Simulation summary

We ran anisotropic Eliashberg theory in PBEsol, with spin-orbit coupling on RaAgAu in P-6m2 and found that its superconducting temperature by anisotropic Eliashberg theory, with spin-orbit coupling is 0.0 K.